First-principles data

## KNa2TlBr2Cl2 (space group P2/m)
PBEsol+D3(BJ) results
remark: doubtful: it includes the strain energy of another functional's geometry
mixing enthalpy with respect to P2/m KNa$_2$TlCl$_4$ and P2/m KNa$_2$TlBr$_4$: 12.33 meV atom⁻¹